According to r2SCAN, Ba10(PO4)6S [P-3] has a S 3p orbital occupancy per atom of 5.5 and an occupied S 3p band center relative to the valence band maximum of -0.19 eV.